{"formula": "GaAs (gallium monoarsenide)", "case": "B-Ga pair (BGa–GaAs), charge -1, spin 1/2, about Cs symmetry, nucleus: As with 4 Ga at 2.45 to 2.51 Å, 3.95 Å from the atom with the most spin, mean of 2 alike", "xc": "r²SCAN on HSE06 geometries", "⁷⁵As NQCC [MHz]": 22.6, "Voronoi atomic spin population ρ [electrons]": 0.076}